transition-state theory on optB88-vdW//r2SCAN+rVV10 (no better than guessing on published processes) gives the initial uptake of pentakis(dimethylamido)tantalum with no inhibitor on bare Co(0001) versus amorphous SiO2 with 4.1 OH per nm² (precursor at 10 Pa) (remark: r2SCAN+rVV10 missed its lab check on sticking probabilities; first steps on ideal surfaces, not a film's selectivity; one patch of a glass that a learned potential made; the slab has a lower form; this approach missed its lab check on selectivity; uptake on Co(0001) may be too high) a log10 of the uptake rate on Co(0001) over that on SiO2 (150 °C) of 0.0, a log10 of the uptake rate on Co(0001) over that on SiO2 (250 °C) of 0.0 and a log10 of the uptake rate on Co(0001) over that on SiO2 (350 °C) of 0.0.